DFT results

| Compound | Space group | Method | ρ_calc [g/cm³] |
|---|---|---|---|
| Fe6Li7O12F | No. 148 | r2SCAN+U | 4.28 |